Computed values

HSE06 at r2SCAN's lattice gives the O–vacancy complex (O(F)–V(F)) in fluorite calcium difluoride (defect charge 0, point group C2v) an average O–Ca bond length over 4 bonds to the defect O of 2.237 Å.